First-principles data

Calculations on the (010) surface of IrP2 (space group P21/c) (11.6 Å film) with HSE06 hybrid DFT (remark: doubtful: it includes the strain energy of another functional's geometry) yield a γ_surf of 1.96 J/m². Calculations on the (10-10) surface of Pt3Cu2 (space group P-3m1) (4.7 Å film) with r2SCAN meta-GGA yield a γ_surf of 2.10 J/m². With r2SCAN+rVV10, we obtain for the (0 1 0) surface of Ir5 Ta1 (space group Cmmm, orthorhombic) (17.4 Å thick film) (remark: doubtful: it includes the strain energy of another functional's geometry) a γ_surf of 3.23 J/m². With GGA-PBEsol, we obtain for the (1 0 0) surface of ordered CdS0.2Te0.8 (space group Imm2, orthorhombic) (6.7 Å thick film) a γ_surf of 0.30 J/m². Calculations on the (001) surface of PbNbF6 (space group Fm-3m) (8.8 Å film) with GGA-PBEsol yield a γ_surf of 0.14 J/m². With HSE03, we obtain for the (1 0 0) surface of Ag1 Al1 Cd2 S4 (space group I-42m, tetragonal) (11.5 Å thick film) (remark: doubtful: it includes the strain energy of another functional's geometry) a γ_surf of 0.63 J/m². With GGA-PBEsol, we obtain for the (101) surface of Pt4AgZn5 (space group P4/mmm) (8.4 Å film) a γ_surf of 1.79 J/m². Calculations on the (0 1 0) surface of ordered ZnS0.6Se0.4 (space group Imm2, orthorhombic) (9.7 Å thick film) with HSE06 hybrid DFT (remark: doubtful: it includes the strain energy of another functional's geometry) yield a γ_surf of 0.48 J/m². With r2SCAN meta-GGA, we obtain for the (1 0 0) surface of Mo1 Nb3 Ru2 (space group Cmmm, orthorhombic) (8.9 Å thick film) a γ_surf of 2.56 J/m². Calculations on the (11-20) surface of Ag1 Ba2 Si1 (space group R3m, rhombohedral) (4.6 Å thick film) with r2SCAN meta-GGA yield a γ_surf of 0.54 J/m². Calculations on the (1 0 0) surface of Ag7 Al1 (space group I4/mmm, tetragonal) (8.1 Å thick film) with HSE06 hybrid DFT (remark: doubtful: it includes the strain energy of another functional's geometry) yield a γ_surf of 0.91 J/m². With DFT-LDA, we obtain for the (1 0 0) surface of C1 Ge3 Sn2 (space group Imm2, orthorhombic) (5.8 Å thick film) a γ_surf of 0.84 J/m². With DFT-LDA, we obtain for the (1 0 0) surface of Ge2 Ni2 Zr1 (space group P4/nmm, tetragonal) (3.8 Å thick film) (remark: doubtful: it includes the strain energy of another functional's geometry) a γ_surf of 1.65 J/m². Calculations on the (11-20) surface of Co1 F6 Rh1 (space group R-3, rhombohedral) (9.9 Å thick film) with r2SCAN+rVV10 (remark: doubtful: the reference from which the result counts may be unsound) yield a γ_surf of 0.98 J/m². Calculations on the (100) surface of orthorhombic LaYO3 (space group Pnma) (6.0 Å film) with HISS (remark: doubtful: it includes the strain energy of another functional's geometry) yield a γ_surf of 1.15 J/m². With PET-OMat-S (machine-learned potential), we obtain for the (100) surface of Ti4CoCu3 (space group I4mm) (4.3 Å film) a γ_surf of 1.69 J/m². Calculations on the (0 1 0) surface of ordered Mg0.5Cd0.5S0.5Se0.5 (space group Pmc21, orthorhombic) (14.4 Å thick film) with r2SCAN meta-GGA yield a γ_surf of 0.40 J/m². With GGA-PBEsol, we obtain for the (0 0 1) surface of Au1 V2 (space group C2/m, monoclinic) (17.7 Å thick film) a γ_surf of 1.81 J/m². Calculations on the (11-20) surface of Sc2TeS (space group P63/mmc) (7.6 Å film) with HSE06 hybrid DFT (remark: doubtful: it includes the strain energy of another functional's geometry) yield a γ_surf of 0.91 J/m². With SevenNet-l3i5 (machine-learned potential), we obtain for the (100) surface of CaFeO3 (space group Pnma) (5.3 Å film) a γ_surf of 0.75 J/m². With PET-MAD-S 1.6 (machine-learned potential), we obtain for the (1 0 0) surface of Au2 Ga1 La2 (space group P4/mbm, tetragonal) (11.8 Å thick film) a γ_surf of 1.08 J/m². With r2SCAN meta-GGA, we obtain for the (1 1 0) surface of Mn2 Ta1 Ti3 (space group P4/mmm, tetragonal) (8.4 Å thick film) a γ_surf of 2.51 J/m². Calculations on the (10-10) surface of InBiO2 (space group P63/mmc) (5.8 Å film) with r2SCAN meta-GGA yield a γ_surf of 0.67 J/m². With r2SCAN+D3(BJ)-ATM, we obtain for the (10-11) surface of Ba1 Mg2 O8 P2 (space group P-3, trigonal) (4.0 Å thick film) (remark: doubtful: it includes the strain energy of another functional's geometry) a γ_surf of 0.61 J/m².